Crystal  Symmetry  Method  Result
Cs5PtBi2  R-3m  r²SCAN+rVV10  average Cs Bader charge 0.65 e; average Pt Bader charge -1.03 e; average Bi Bader charge -1.11 e
monoclinic Ti5Ta2Mo5  No. 12  r2SCAN meta-GGA  average Ti Bader charge 1.03 e; average Ta Bader charge -0.46 e; average Mo Bader charge -0.85 e
tetragonal ZnO  No. 136  r2SCAN meta-GGA  average Zn Bader charge 1.29 e; average O Bader charge -1.29 e
Fe4RhIr  C2/m  r2SCAN meta-GGA  average Fe Bader charge 0.40 e; average Rh Bader charge -0.62 e; average Ir Bader charge -0.97 e
tetragonal Hf2TiInN  No. 123  r2SCAN meta-GGA  average Hf Bader charge 1.22 e; average Ti Bader charge 1.04 e; average In Bader charge -1.41 e; average N Bader charge -2.08 e
orthorhombic Sc2SbO  No. 59  r2SCAN meta-GGA  average Sc Bader charge 1.65 e; average Sb Bader charge -1.81 e; average O Bader charge -1.50 e
tetragonal BaAg6Bi2  No. 123  r²SCAN+rVV10  average Ba Bader charge 1.31 e; average Ag Bader charge -0.05 e; average Bi Bader charge -0.49 e
tetragonal Ni6AlGe  No. 123  r2SCAN meta-GGA  average Ni Bader charge -0.38 e; average Al Bader charge 2.05 e; average Ge Bader charge 0.22 e
orthorhombic Zr2AlB2  No. 65  r2SCAN meta-GGA  average Zr Bader charge 1.37 e; average Al Bader charge -0.09 e; average B Bader charge -1.32 e
Tl2Se  P-3m1  r²SCAN+rVV10  average Tl Bader charge 0.44 e; average Se Bader charge -0.87 e
Ag3Zn2  C2/c  r2SCAN meta-GGA  average Ag Bader charge -0.18 e; average Zn Bader charge 0.27 e
Li(O2)4  R-3m  r²SCAN+rVV10  average Li Bader charge 0.91 e; average O Bader charge -0.11 e
trigonal CaScNpO6  No. 163  r2SCAN meta-GGA  average Ca Bader charge 1.67 e; average Sc Bader charge 2.09 e; average Np Bader charge 2.91 e; average O Bader charge -1.11 e
tetragonal La4FeBi2  No. 139  r²SCAN+rVV10  average La Bader charge 1.15 e; average Fe Bader charge -1.21 e; average Bi Bader charge -1.71 e
monoclinic C10H18Cl4N4O2W  No. 15  r²SCAN+rVV10  average N Bader charge -0.86 e; average H Bader charge 0.12 e; average W Bader charge 2.18 e; average C Bader charge 0.37 e; average O Bader charge -1.14 e; average Cl Bader charge -0.60 e
tetragonal La2Au2Ga  No. 127  r2SCAN meta-GGA  average La Bader charge 1.54 e; average Au Bader charge -1.27 e; average Ga Bader charge -0.53 e
monoclinic Pd8SbAs2  No. 12  r2SCAN meta-GGA  average Pd Bader charge -0.12 e; average Sb Bader charge 0.60 e; average As Bader charge 0.16 e
rhombohedral AgBiS2  No. 166  r²SCAN+rVV10  average Ag Bader charge 0.37 e; average Bi Bader charge 1.42 e; average S Bader charge -0.89 e
tetragonal ScZnGe2  No. 139  r2SCAN meta-GGA  average Sc Bader charge 1.50 e; average Zn Bader charge -0.02 e; average Ge Bader charge -0.74 e
monoclinic C12H11N3O4  No. 4  r²SCAN+rVV10  average C Bader charge 0.29 e; average H Bader charge 0.22 e; average O Bader charge -0.89 e; average N Bader charge -0.80 e
tetragonal TaNi15Zn4  No. 123  r2SCAN meta-GGA  average Ta Bader charge 1.36 e; average Ni Bader charge -0.17 e; average Zn Bader charge 0.32 e
TiTa2Ir9  P4/mmm  r2SCAN meta-GGA  average Ti Bader charge 1.65 e; average Ta Bader charge 1.79 e; average Ir Bader charge -0.58 e
monoclinic K5SrTaP4  No. 9  r²SCAN+rVV10  average K Bader charge 0.75 e; average Sr Bader charge 1.44 e; average Ta Bader charge 1.54 e; average P Bader charge -1.68 e
Pr2Fe2O3S2  I4/mmm  r2SCAN meta-GGA  average Pr Bader charge 2.14 e; average Fe Bader charge 1.19 e; average O Bader charge -1.37 e; average S Bader charge -1.28 e